r²SCANh gives O2SnZn (#12) a V/N of 15 Å3/atom.
r²SCAN gives the (21-30) surface of CaNi5 (#191) an E_surf of 1.8 J m⁻².
r²SCAN predicts that the (116) surface of AlAs2Ni7 (#139) (spin-restricted) has an E_surf of 1.6 J m⁻².
r²SCAN+U gives CaCo2O4 (#88) a calculated bandgap of 1.7 eV.
r²SCAN+rVV10 gives C2H6TeSBr4 (#2) a net spin moment of 0.0 μ_B/atom.
r²SCAN gives V4O7 (P-1) a maximum on-site magnetic moment of 1.29 μ_B, a J_s of 0.64 T, an absolute spin polarisation at the Fermi level of 100 % and an energy advantage of parallel spin alignment over the best alternative arrangement of 28 meV per magnetic atom.
r²SCAN gives the (210) surface of Ti2NbZn (F-43m) a work function Φ of 3.7 eV.
r²SCAN+rVV10 predicts that Ge2Sb2Se5 (P-3m1) has a V/N of 25 Å3/atom.
r²SCAN+rVV10 predicts that Se5V (#63) has a density ρ of 5.17 g/cm^3, a formation energy with respect to competing phases of 15 meV per atom, a cohesive energy of 3.49 eV per atom and a DOS(E_F) of 0.02 per eV per atom.
r²SCAN gives Mn2RuGa (F-43m) a bulk elastic modulus of 149 GPa.
r²SCAN predicts that O6Ra3Ru (#12) (remark: the magnetic order is undecided) has a maximum on-site magnetic moment of 1.07 μ_B, a J_s of 0.13 T and an energy advantage of parallel spin alignment over the best alternative arrangement of 0.0 meV per magnetic atom.
r²SCAN predicts that TiV3 (#225) has a V/N of 15 Å3/atom.
HSE gives O7PbTi3 (#11) a calculated smallest valence-to-conduction band separation at the same k-point of 3.63 eV.
r²SCAN gives TiPt5Be4 (P4/mmm) a V/N of 12 Å3/atom.
r²SCAN predicts that B4MnZr (#55) has a bulk elastic modulus of 227 GPa.
the RPA on formation and cohesion (on r²SCAN's orbitals) predicts that CGaTi2 MAX phase has a cohesive energy in the random-phase approximation of 5.55 eV per atom.
r²SCAN predicts that CaO7W2 (#36) has an E_form of -2.6 eV per atom.
HSE06, without spin-orbit coupling predicts that 15R-zinc sulfide has a calculated cell absorber E_g of 3.51 eV. In the lab, ZnS (β, F-43m) shows a band gap of 3.6 eV (0 K).
r²SCAN gives Ge2LuMn2 (#139) a bulk elastic modulus of 82 GPa.
r²SCAN predicts that holmium oxytelluride (Ho2O2Te) (#139) has a density ρ of 8.65 g/cm^3 and a formation energy with respect to competing phases of -113 meV per atom.
r²SCAN gives CoEu2Ge4Ru3 (#115) a net spin moment of 1.4 μ_B/atom.
r²SCAN+rVV10 predicts that the (10-11) surface of calcium arsenate (Ca3(AsO4)2) (#166) has an E_surf of 0.9 J m⁻².
r²SCAN predicts that scheelite-type potassium perruthenate has a calculated smallest valence-to-conduction band separation at the same k-point of 0.39 eV and a bandgap calculated with spin–orbit coupling (SOC) of 0.21 eV.
r²SCAN predicts that Hg2Cd3SeS4 (I-4m2) has a net spin moment of 0.0 μ_B/atom.